Calculated properties

Compound	Functional	Remark	G_ads (harmonic), 10 Pa, 200 °C [eV]	G_ads (harmonic), 10 Pa, 300 °C [eV]	G_ads (harmonic), 10 Pa, 400 °C [eV]
CH2NH on the Si-terminated C49-TiSi2(021) surface (a < c < b)	optB88-vdW//rev-vdW-DF2	the same calculation in rev-vdW-DF2 missed its lab check on binding energies; the surface itself rearranges	-0.55	-0.27	0.00
c-[CH2CH2CH2CH2CH2CH2] adsorbed on Al3Ti(110) with Al termination	optB88-vdW//rev-vdW-DF2	the same calculation in rev-vdW-DF2 missed its lab check on binding energies	0.59	0.81	1.02
SiH3N(CH3)2/HfSi(210) (Si termination, lattice parameters b < c < a)	optB88-vdW//rev-vdW-DF2	the same calculation in rev-vdW-DF2 missed its lab check on binding energies	-0.32	-0.02	0.27
RuCl3 on Ru/Si-terminated RuSi(110) (CsCl prototype)	r2SCAN+rVV10//rev-vdW-DF2	the same calculation in rev-vdW-DF2 missed its lab check on binding energies	-2.69	-2.38	-2.08